Computed values

According to PBEsol, beta-TaNO (P21/c) (at 15 GPa) has an electron band mass of 0.68 m_0.
According to HSE06, YWN3 (C2/c) has a cell volume per atom of 15.2 A^3/atom.
At the r²SCAN+D3(BJ) level, C5H4N2O2 (P21/m) (uniaxially strained by -3% along [010]) (remark: doubtful) shows an electron band mass of 3.04 m_0.
At the LDA level, Ca2Ti2SnO8 (C2/m) shows a harmonic mean of the directional hole effective masses of 2.563 m_0.
At the SevenNet-l3i5 (machine-learned potential) level, KAu2PSe4 (I222) (remark: without LO-TO splitting) shows a maximum zone-center phonon frequency (no LO-TO splitting) of 346 cm^-1.
According to HSE06, K2Na2CuPdS4 (Cm) (remark: doubtful: it includes the strain energy of another functional's geometry) has a ΔE_f of -0.88 eV atom⁻¹.
At the r²SCAN level, TiTaRe2Mo2 (Imm2) shows a unit cell dimension a of 5.164 angstrom, a cell length b of 5.242 angstrom, a lattice constant c of 7.335 angstrom, a ρ_calc of 13.27 g/cm³, an average nearest-neighbor distance of 2.734 angstrom and a minimum first-shell coordination distance d_min of Mo of 2.582 angstrom.
At the rev-vdW-DF2 level, Ga5B3N7As (P3m1) shows an electronic DOS in a window of about ±0.4 eV centered on the Fermi energy of 0.098 states/eV per atom.
At the HSE06 level, NaBaLaBr6 (P3) ((0001)-plane biaxial strain: -0.5%) shows a unit cell dimension a of 8.141 angstrom, a lattice constant c of 4.824 angstrom, a ρ_calc of 4.670 g/cm³, an average nearest-neighbor distance of 3.107 angstrom, a minimum first-shell coordination distance d_min of La of 3.101 angstrom and a d_max from La to its first coordination shell of 3.199 angstrom.
According to MACE-MPA-0 (machine-learned potential), FeCoGa (P63/mmc) (remark: without LO-TO splitting) has a maximum zone-center phonon frequency (no LO-TO splitting) of 256 cm^-1.
According to PBEsol, BaSr5Au4Zn4As8 (C2/m) (at a pressure of 0.5 GPa) has a cell volume per atom of 23.6 A^3/atom.
At the PET-MAD-S 1.6 (machine-learned potential) level, Sn3Ge6Si5 (R3m) shows a bulk modulus B_0 of 64 GPa.